Within r2SCAN on HSE06 geometries, a W dopant on an Al site (W_Al) in wurtzite aluminum nitride (charge 0, spin 3/2, about Cs symmetry, nucleus: Al with 4 N at 1.88 to 1.89 Å, 3.23 Å from the atom with the most spin) (remark: the ground state is unsure; the isotropic part lacks core polarization) is found to have a ²⁷Al isotropic hyperfine coupling constant of 15.4 MHz and a ²⁷Al anisotropic hyperfine constant b (A∥ = a + 2b) of 1.12 MHz.
A Ga dopant on an Al site adjacent to an Al monovacancy (Ga_Al–V_Al) in θ-aluminum oxide (#12) (charge -2, spin 1/2, on the Al site with 4 O at a mean 1.77 Å and the Al site with 4 O at a mean 1.77 Å, about C1 symmetry, nucleus: Al with 6 O at 1.84 to 1.97 Å, part of the defect, 3.54 Å from the atom with the most spin) was studied in r2SCAN on HSE06 geometries (remark: the isotropic part lacks core polarization), where its ²⁷Al isotropic hyperfine coupling constant equals -0.76 MHz and its ²⁷Al anisotropic hyperfine constant b (A∥ = a + 2b) equals 0.43 MHz.